Calculated properties

compound & symmetry & case & functional & remark & result \\
\hline
Au₈In & C2/m, #12 & neutral C interstitial, 27-atom cell, In-rich & DFT-PBEsol & doubtful & formation energy 4.38 eV \\
La4AuAg2Ga & R-3m & (10-10) surface, 6.1 Å film & DFT-HSE06 & - & work function φ 3.00 eV \\